DFT results

Ca₄NH₅ [Immm]
functional: r²SCAN
volume per atom: 15.0 Å³/atom

AlCu₁₄Si [Amm2]
functional: r²SCAN
Cu 3d PDOS per atom integrated over occupied states: 9.8
occupied Cu 3d band centre relative to E_F: -3.20 eV
Al 3p PDOS per atom integrated over occupied states: 2.8
occupied Al 3p band centre relative to E_F: -4.67 eV
Si 3p PDOS per atom integrated over occupied states: 3.3
occupied Si 3p band centre relative to E_F: -4.79 eV

Al₃Fe₄Ti [P4/mmm]
functional: r²SCAN
ρ_calc: 5.94 g/cm³

Sc8Te [P-62m]
functional: r²SCAN
absorption cross section per unit volume of a small sphere in water from 400 to 700 nm: 21 μm²/μm³
absorption cross section per unit volume of a small sphere in water from 700 to 1350 nm: 4.7 μm²/μm³

TiYbSbO₆ [P312]
functional: r²SCAN
Sb 5s PDOS per atom integrated over occupied states: 0.7
band center ε_5s − E_VBM of occupied Sb states: -7.47 eV
Sb 5p PDOS per atom integrated over occupied states: 1.0
band center ε_5p − E_VBM of occupied Sb states: -4.44 eV
O 2p PDOS per atom integrated over occupied states: 5.0
band center ε_2p − E_VBM of occupied O states: -2.13 eV

InZnTlSe₃ [P2₁/m]
functional: r2SCAN+rVV10
calculated VBM–CBM gap: 1.19 eV

Sn₈Au₂Pd₃ [Cmmm]
functional: r²SCAN
L* value: 86
redness (a*): 1
CIE 1976 b* coordinate: 9
C*: 9

LaFePoO6 [P-31c]
functional: r2SCAN+U
avg. spin mag. moment per Fe (own + induced): 5 μ_B